Task: estimate the transition-state theory on rev-vdW-DF2//r²SCAN+rVV10 result for the reaction O-Mn(C5H5)* + HCOOH → O-Mn(O2CH)* + CpH (co-reactant's ligand exchange; following O-H* + MnCp2 → O-Mn(C5H5)* + CpH; the grafted Mn is bonded to one O and one OH of the surface) on silanol-terminated SiO2(101) in the α-cristobalite structure, αOH = 4.9 OH/nm² (single silanols only) (1.63 nm² simulation cell) (remark: r2SCAN+rVV10 missed its lab check on barriers; the products lie above the transition state; the reference surface isn't in its lowest form; the reference surface relaxed to a lower form; the surface rearranged as it relaxed).
Answer: common logarithm of the rate constant in s⁻¹ for the adsorbed reactant to cross the barrier at 100 °C 9.7, common logarithm of the rate constant in s⁻¹ for the adsorbed reactant to cross the barrier at 200 °C 10.4, common logarithm of the rate constant in s⁻¹ for the adsorbed reactant to cross the barrier at 300 °C 10.9 and common logarithm of the rate constant in s⁻¹ for the adsorbed reactant to cross the barrier at 400 °C 11.2

Q: What does r²SCAN-D4/SMD//B3LYP-D4 give for Si–Si bond cleavage in the silicon cluster model SiF3-SiH3 by HF2⁻ in the presence of NH4⁺ in aqueous solution (with 3 extra water molecules treated explicitly, 1 mol L⁻¹ preassembled etchant, via an associative pathway) (remark: this method missed its lab check)?
A: The Gibbs energy of activation at 25 °C taken as the largest increase from the reactants or any preceding minimum is 52.8 kJ mol⁻¹ and the log10(k_Eyring/s⁻¹) per bond at 25 °C with 1 mol/L pre-associated etchant is 3.5.